DFT results

| Crystal | Space group | Case | Theory | Total magnetic moment per atom [μB/atom] |
|---|---|---|---|---|
| Ni3PtCo2 (0001) surface | R-3m, no. 166 | 12.4 Å film | r2SCAN | 1.11 |